With LDA, we obtain for hexagonal MoReSe₂Te₂ (P-6m2, #187) a density of states within about 0.2 eV of the Fermi energy of 0.503 states/eV per atom.